[r2SCAN meta-GGA] amorphous InGaZnO4 of low density (5.24 g/cm³), O atom (bonded to 2 In and 1 Zn; to 3 In and 1 Zn without the defect; 3.07 Å from the defect) at an O vacancy (charge +2; the missing O was bonded to 1 In, 1 Ga and 1 Zn; nearest metals Zn at 2.2 Å, Ga at 3.0 Å, Zn at 3.4 Å, In at 3.4 Å and Zn at 3.4 Å) (remark: not checked against measurements; a learned potential made the glass; the structure isn't a minimum in HSE06; includes a lasting rearrangement of the glass; without the cell's charged background, about 0.2 eV higher per unit of positive charge; with the core hole its sign may differ): initial-state chemical shift of the O 1s binding energy from its mean in the defect-free film = -0.16 eV, O 1s binding energy shift in the initial-state approximation, relative to the same atom without the defect = -0.40 eV